| compound | symmetry | method | result |
|---|---|---|---|
| tetragonal WTiN₂ | P4/mmm, No. 123 | r²SCAN | mean Bader effective charge QB of Ti 1.77 e; mean Bader effective charge QB of W 1.81 e; mean Bader effective charge QB of N -1.79 e |
| Ti2ReB2 | P4/mbm | r²SCAN | mean Bader effective charge QB of Ti 1.50 e; mean Bader effective charge QB of Re -0.68 e; mean Bader effective charge QB of B -1.17 e |
| tetragonal Rh₂MnW | P4/mmm, No. 123 | r²SCAN | mean Bader effective charge QB of W 0.74 e; mean Bader effective charge QB of Mn 0.66 e; mean Bader effective charge QB of Rh -0.70 e |
| monoclinic NbHfCa₂As₄ | P2/m, No. 10 | r²SCAN | mean Bader effective charge QB of Ca 1.39 e; mean Bader effective charge QB of Hf 1.84 e; mean Bader effective charge QB of Nb 1.46 e; mean Bader effective charge QB of As -1.52 e |
| tetragonal BiNi₄La₂As₃ | P-4m2, No. 115 | r²SCAN | mean Bader effective charge QB of La 1.54 e; mean Bader effective charge QB of Ni -0.21 e; mean Bader effective charge QB of Bi -0.02 e; mean Bader effective charge QB of As -0.75 e |
| tetragonal Ga₂AuCu₅ | I4/mmm, No. 139 | r²SCAN | mean Bader effective charge QB of Cu 0.01 e; mean Bader effective charge QB of Au -0.72 e; mean Bader effective charge QB of Ga 0.34 e |
| C14H20CoN18S2 | P-1 | r²SCAN+rVV10 | mean Bader effective charge QB of Co 1.40 e; mean Bader effective charge QB of C 0.48 e; mean Bader effective charge QB of N -0.57 e; mean Bader effective charge QB of H 0.09 e; mean Bader effective charge QB of S 0.18 e |
| hexagonal Ga₂Cu₃Dy | P6/mmm, No. 191 | r²SCAN | mean Bader effective charge QB of Dy 1.58 e; mean Bader effective charge QB of Cu -0.44 e; mean Bader effective charge QB of Ga -0.12 e |